Computed values

| Crystal | Symmetry | System | Functional | Remark | Result |
|---|---|---|---|---|---|
| outward N diffusion at TiSi(210) (Si/Ti termination) | - | axes b < c < a, 1.0 N atoms/nm², from its most stable site up to 2.15 Å deep to that on the surface | RPBE + harmonic transition-state theory on rescaled rev-vdW-DF2 geometries and vibrations | not checked against measurements; a lower route may have been missed | log10 of the rate coefficient in 1/s at 200 °C 6.0; log10 of the rate coefficient in 1/s at 300 °C 7.2; log10 of the rate coefficient in 1/s at 400 °C 8.1 |
| post-reaction complex of the gas-phase protolysis MoHCl3 + H2 → MoH2Cl2 + HCl | - | triplet multiplicity | PW6B95-D3(BJ)//ωB97X-D3(BJ) | not checked against measurements | ΔH(298 K) relative to separated reactants 112.4 kJ/mol |
| amorphous oxide with a metal composition of In:Ga:Zn = 3:1:2 | - | O atom (of those within 4 Å) whose 1s level changes most at an O vacancy (charge 0) | r²SCAN with half a core hole | such values missed their lab check; a learned potential made the glass; some sites may ionize in a larger cell; some sites include a lasting rearrangement of the glass | O K-edge onset (σ = 0.25 Mb, 1 eV broadening, calibrated to expt. ZnO peak, avg. of 24 sites) 531.38 eV; lowest O K-edge XAS onset energy among 24 sites (at a cross section of 0.25 Mb, broadened by 1 eV, aligned to the experimental ZnO peak) 530.35 eV; max E_onset of the O K edge (24 sites, σ_abs = 0.25 Mb, broadening 1 eV, aligned to exp. ZnO peak) 532.45 eV; 1σ spread in the O K-edge onset energy across 24 sites 0.57 eV; mean O K-edge leading-edge position at 0.25 Mb for the 5 sites with 3 In and 1 Zn in the first coordination shell (1 eV broadening, calibrated to the experimental ZnO peak position) 530.91 eV; onset energy E_onset of the O K absorption edge at 0.25 Mb (average of the 5 sites with a first coordination shell of 1 In, 1 Ga and 2 Zn, 1 eV broadening, calibrated against the measured ZnO peak) 531.53 eV |
| product complex of the gas-phase protolysis Pt(CH3)3Cp + HCl → Pt(CH3)3Cl + CpH | - | singlet spin state | ωB97M-V//ωB97X-D3(BJ) | not checked against measurements | ΔH(298 K) relative to separated reactants -26.1 kJ/mol |
| alpha-Al2O3 | R-3c | Mg on Al's site next to N on O's site, charge 0, spin 1, about C1 symmetry, nucleus: Mg with 5 O at 1.90 to 2.13 Å and 1 N at 2.30 Å, part of the defect, 2.3 Å from the atom with the most spin | DD-PBE0 on HSE06 geometries | - | CQ(²⁵Mg) 8.12 MHz; Voronoi spin population of the atom 0.017 electrons |
| low quartz (silicon(IV) oxide) | - | complex of a B dopant on a Si site and Na at an interstitial site, charge -1, spin 1/2, about C1 symmetry, nucleus: O with 2 Si at 1.61 to 1.71 Å, 1.71 Å from the atom with the most spin | r²SCAN on HSE06 geometries | this charge is never the stable one | ¹⁷O quadrupolar coupling constant CQ -3.50 MHz; Voronoi spin population of the atom 0.146 electrons |
| (100) surface of TiN, initially bare, where 2.8 N per nm² are each replaced by 3 Cl | - | recoil ejection of TiCl4 from the surface, collective kick of the TiCl4 unit (shared ligands in) along the surface normal, outward, 1 Ti–N and 4 Cl–Ti bonds to the surface, Ti at −0.48 Å relative to the highest atom, 0.71 nm² cell, 0 K | r²SCAN molecular dynamics | not checked against measurements | estimated kinetic energy of outward center-of-mass motion of escaped TiCl4 for a recoil of 8.415 eV 0.36 eV; estimated kinetic energy of outward center-of-mass motion of escaped TiCl4 for a recoil of 10.71 eV 3.25 eV |
| indium monophosphide (InP) | #216 | interstitial beryllium at the 90° Shockley partial with an phosphorus core, Burgers vector 1/6⟨112⟩, line along ⟨110⟩, glide plane (111), core structure: glide set, with the double-period reconstruction, one defect per 16.7 Å of line | dielectric-dependent r²SCAN hybrid on r²SCAN geometries | the same calculation in r2SCAN missed its lab check in Si | binding energy to the dislocation (positive = attractive) for a mid-gap Fermi level, charge state 0 at the core and +2 in the bulk 1.35 eV |
| 1L Al2SSe2 (α-In2Se3 prototype, bottom→top S-Al-Se-Al-Se) | - | polarization-flipped form with the fourfold metal on top, at the lattice of the polar form with the fourfold metal at the bottom | HSE06 on r²SCAN+rVV10 geometries | not checked against measurements | calculated band gap 2.58 eV |
| cleavage of the TaF4(OH2)–F bond in gas-phase TaF5(OH2) | - | - | CCSD(T)//ωB97X-D3(BJ) | not checked against measurements | D_0 6.29 eV |
| HfO2 | Pca21 | Sc on Hf's site, charge +1, spin 1, about C1 symmetry, nucleus: Sc with 7 O at 2.08 to 2.28 Å, part of the defect, 2.15 Å from the atom with the most spin | DD-PBE0 on HSE06 geometries | a lower, rearranged state exists; the electron may be partly the host's own | Voronoi spin population of the atom -0.018 electrons |
| MgZn3Se4 | #215 | Sn dopant on a Mg site, chemically ordered alloy | DD-RSH-CAM | - | d_min(Sn–Se), q = +2 2.54 Å; off-center displacement of Sn (charge state +2) 0.01 Å; d_min(Sn–Se), q = 0 2.81 Å; off-center displacement of Sn (charge state 0) 0.05 Å |
| bare Mo(110) | - | gain peak (mostly the C-O stretch of O bonded to C and two Mo; the higher in wavenumber of 2 such) in the infrared difference spectrum (after less before, reacting groups only, field normal to the surface, 20 cm-1 line width) of the step W(CO)6 → W(CO)5* + CO*, 1.1 nm² cell | r²SCAN+rVV10 | such values missed their lab check in r2SCAN+rVV10; the product may have lower forms | band position (harmonic approximation) 1371 cm⁻¹ |
| am-Ga2O3 | - | O atom (neighbours Ga at 1.90 Å (which has 4 O), Ga at 1.93 Å (4 O), Ga at 1.96 Å (5 O); 2.3 Å from the defect) at an O vacancy holding one H (charge +1; as H on metal; the missing O was bonded to 3 Ga; nearest metals Ga at 1.9 Å, Ga at 1.9 Å, Ga at 2.2 Å, Ga at 3.2 Å and Ga at 3.4 Å) | LAK ΔSCF on r²SCAN geometries | not checked against measurements; a learned potential made the glass; without the cell's charged background, about 0.2 eV higher per unit of positive charge | oxygen 1s core-level binding energy minus its mean value in the film without defects 0.43 eV |
| otherwise Cl-passivated Ge(001)-2×1 surface | - | reaction BCl3(g) → BCl2* + Cl* (dissociative adsorption) at the two atoms of one dimer (bare Ge and bare Ge), slab model with a 2.56 nm² lateral cell | r²SCAN+rVV10 | - | B-Ge bond length of the newly formed bond in the product 2.07 Å; Cl-Ge bond length of the newly formed bond in the product 2.17 Å |
| lanthanum atom replacing molybdenum in a free-standing 2H-MoTe2 monolayer | - | - | HSE06 | such values missed their lab check | (-/2-) level relative to the valence band maximum 1.34 eV; (-/2-) level's depth below the conduction band minimum 0.23 eV; ε(-1/-2) vs. vacuum -3.88 eV |